Compound & System & Functional & Remark & Energy of the reaction-path end point relative to the neutral dangling bond and NH$_{3}$ at infinite separation [eV] \\
\hline
germanium dangling bond with two Ge neighbors and one O neighbor, near the interface between Ge(001) and Al$_{2}$O$_{3}$ & 0.3 Å into the Ge from interface 2, the lower (001) face of Ge against Al2O3, total charge 0, reaction: Ge• + NH3 → Ge-NH2 + H & LC-ωPBE & one path at one site in one model; the bonds that change differ from those named; the released atom ends up bonded, not free; not checked against measurements & 0.72 \\
a Si dangling bond (backed by three O) near the interface of SiO2 on Si0.75Ge0.25(001) strained to Si & 3.6 Å into the amorphous SiO2 from interface 2, total charge 0, reaction: Si• + NH3 → Si-NH2 + H & r²SCAN & one path at one site in one model; the bonds that change differ from those named; an end point may not be fully relaxed; the products have a lower arrangement; not checked against measurements & -0.21 \\